Simulation summary

At the hybrid DFT (HSE06) level, tetragonal Ca4Mg2Pd5AuAs8 (space group P-42m, no. 111) (far configuration) shows a D(E) averaged from about 0.4 eV below to about 0.4 eV above EF of 0.302 states/eV per atom.

According to DFT (PBEsol), a neutral Al vacancy in Ta3AlB8 (space group P6/mmm) (48-atom cell) has a D(E) averaged from about 0.4 eV below to about 0.4 eV above EF of 0.228 states/eV per atom.